DFT results

Within optB88-vdW, neutral Ag on the Ca site in CaAg2 (Imma, No. 74) (24-atom simulation cell) is found to have a D(E) averaged from about 0.4 eV below to about 0.4 eV above EF of 0.380 states/eV per atom.

A Sn dopant on a Bi site in SrCuBi (P-6m2, No. 187) (substituted fraction x = 1/8) was studied in PBEsol+SOC (remark: doubtful), where its D(E) averaged from about 0.4 eV below to about 0.4 eV above EF equals 0.346 states/eV per atom.

Within DFT-r2SCAN, Ti3Sn (Pmmn, No. 59) is found to have a lattice parameter a of 4.758 angstrom, a lattice constant b of 5.709 angstrom, a cell length c of 5.266 angstrom, a density of 6.091 g cm⁻³, a mean NN distance of 2.839 angstrom and an average distance d_avg from Ti to the 12 nearest atoms of 2.940 angstrom. In experiments on Ti3Sn (P63/mmc), the density is 6 g/cm³.

Within TASK, a neutral Te vacancy (site 7 of 7) in Cd8SeTe7 (R3m) (48-atom cell) is found to have a theoretical maximum gap around the Fermi energy of 1.576 eV and a theoretical electronic gap between occupied and empty levels of 1.576 eV.

Within AM05, a W dopant on a Pt site in Pt2Al3 (P-3m1, No. 164) (substituted fraction x = 1/18) is found to have a D(E) averaged from about 0.4 eV below to about 0.4 eV above EF of 0.299 states/eV per atom.

Within DFT-HSE06, CsLiGeF6 (C2, No. 5) is found to have a median energy of optical excitations of 16.66 eV.

Within vdW-DF2, a Pb dopant on a Si site in La2Ru2GeSi (P4mm, No. 99) (substituted fraction x = 1/4) is found to have a D(E) averaged from about 0.4 eV below to about 0.4 eV above EF of 0.720 states/eV per atom.

A Fe dopant on a Zn site (site 2 of 2) in MgCd2Zn2O5 (Cm, No. 8) (substituted fraction x = 1/6) was studied in DD-r2SCANH (remark: doubtful: the moment doesn't fit the electron count, so bands are partly filled on this k-mesh), where its theoretical maximum gap around the Fermi energy equals 1.859 eV, its theoretical electronic gap between occupied and empty levels equals 0.000 eV, its net μ_spin per cell equals 4.5 μ_B and its maximum spin magnetic moment on a single atom equals 4.003 μ_B.